DFT results

Compound & System & Theory & Remark & Result \\
\hline
TiO$_2$ (anatase, (101) surface, no adsorbates) & ordered monolayer of the sulfonic acid C10H5F17O3S (R-SO3H → RSO3* + H*, R = 1H,1H,2H,2H-perfluorodecyl, H* on a surface anion), 2.07 molecules per nm², 2 per cell & BEEF-vdW on rev-vdW-DF2 geometries & this kind of calculation missed its lab check; such changes were mostly too negative & change in work function on coating (the step in the vacuum level, with no band bending) 0.25 eV \\
unmodified silver (111) & ordered monolayer of the phosphonic acid C8H19O3P (R-PO(OH)2 → RPO3* + H2, R = octyl), 4.63 molecules per nm², 1 per cell & r²SCAN+rVV10 on rev-vdW-DF2 geometries & this kind of calculation missed its lab check; such changes were mostly too negative & change in work function on coating 0.70 eV \\
pristine (110) face of NiAl & ordered monolayer of the phosphonic acid C7H9O3P (R-PO(OH)2 → RPO3H* + ½ H2, R = benzyl), 4.33 molecules per nm², 2 per cell & BEEF-vdW on rev-vdW-DF2 geometries & this kind of calculation missed its lab check; such changes were mostly too negative & change in work function on coating -1.61 eV \\
bare Rh(111) & ordered monolayer of the phosphonic acid C4H11O3P (R-PO(OH)2 → RPO3H* + ½ H2, R = butyl), 4.6 molecules per nm², 2 per cell & optB88-vdW on rev-vdW-DF2 geometries & this kind of calculation missed its lab check; such changes were mostly too negative; noisy by about 0.05 eV & change in work function on coating -1.51 eV \\
unmodified copper (100) & ordered monolayer of the alcohol C12H26O (R-OH → RO* + ½ H2, R = dodecyl), 4.51 molecules per nm², 2 per cell & optB88-vdW on rev-vdW-DF2 geometries & this kind of calculation missed its lab check; such changes were mostly too negative; noisy by about 0.05 eV & change in work function on coating -1.10 eV \\
bare wurtzite ZnO(10-10) & ordered monolayer of the phosphonic acid C6H7O3P (R-PO(OH)2 → RPO3H* + H*, R = phenyl, H* on a surface anion), 3.98 molecules per nm², 2 per cell & BEEF-vdW on rev-vdW-DF2 geometries & this kind of calculation missed its lab check; such changes were mostly too negative; protons moved, so the layer isn't quite the equation's product & change in work function on coating (the step in the vacuum level, with no band bending) -0.43 eV \\
bare Ni(111) & ordered monolayer of the sulfonic acid C8H18O3S (R-SO3H → RSO3* + ½ H2, R = octyl), 4.81 molecules per nm², 1 per cell & optB88-vdW on rev-vdW-DF2 geometries & this kind of calculation missed its lab check; such changes were mostly too negative; noisy by about 0.05 eV & change in work function on coating -0.59 eV \\
H-terminated Ge(111) (one H per surface Ge atom) & ordered monolayer of the alkene C14H28 (Ge-H* + R-CH=CH2 → Ge-CH2CH2R*, R = dodecyl), 3.61 molecules per nm², 1 per cell & r²SCAN+rVV10 on rev-vdW-DF2 geometries & this kind of calculation missed its lab check; such changes were mostly too negative & change in work function on coating (the step in the vacuum level, with no band bending) -0.72 eV \\